HSE06 hybrid DFT predicts that InTi₃Si₂ (P4/mmm) has a N(E) within ~0.2 eV of E_F of 0.368 states/eV per atom.
GW (G₀W₀@HSE06) predicts that In5AlP4As2 (P3m1) (+1.6% biaxial strain in the (0001) plane) has a computed bandgap of 1.34 eV.
HISS gives Zr₂CaSeO₈ (Cmmm) a computed bandgap of 4.03 eV.
PET-OMat-S (machine-learned potential) predicts that Li₄Cl₃Br (Pm3̄m) (+2.4% biaxial strain in the (001) plane) has an atomic volume of 18.6 Å3/atom.
DFT-LDA predicts that ZnHfS2O (Cc) has an atomic volume of 16.5 Å3/atom.
HSE06 hybrid DFT gives Ge₅Si₂C (P3m1) a formation energy of 0.31 eV per atom.
GW (G₀W₀@r2SCAN) predicts that Ca2MgSe3 (P-3m1) has a computed bandgap of 4.02 eV.
r2SCAN meta-GGA gives MoN (P6₃/mmc) (+2.4% biaxial strain in the (11-20) plane, other dimensions held) a mean nearest-neighbor separation of 2.183 Å, a smallest first-neighbour distance of molybdenum of 2.159 Å and a distance from molybdenum to the furthest atom in its first coordination sphere of 2.265 Å.
r2SCAN+rVV10 gives GaInAg₂SSe₃ (P1) a hole eff. mass (directional harmonic avg.) of 0.301 m_e and an Ag₂In₂SSe₃–Ag₂Ga₂SSe₃ mixing energy (C2 endmembers as reference) of 0.591 meV/atom.
GGA-PBEsol predicts that Cd₃ZnO₈ (R3̄) has a polycrystalline longitudinal elastic wave velocity v_l of 5.414 km s⁻¹, an aggregate shear-wave velocity V_S of 2.604 km s⁻¹ and a θ_D from elastic constants of 384.7 K.
PET-OMat-S (machine-learned potential) gives NbLi₃S₃Te (R3m) (-2% biaxial strain in the (0001) plane) a total energy per atom referenced to zero strain of 1.109 meV/atom and an avg. in-plane stress (+ = tension) of -0.297 GPa.
r2SCAN meta-GGA gives Pd₂Nb (Immm) (-3% biaxial strain in the (100) plane, other dimensions held) a wavenumber of the lowest-lying optical phonon at the Brillouin zone centre (negative if imaginary) of 154.1 cm-1.